| Compound | Space group | Method | Formation energy [eV/atom] |
|---|---|---|---|
| Mg3AuAl3Si2 | P-62m, no. 189 | PET-OMat-S (machine-learned potential) | -0.2 |
| Ti2Hf2CN3 | Imm2, no. 44 | r²SCAN | -1.7 |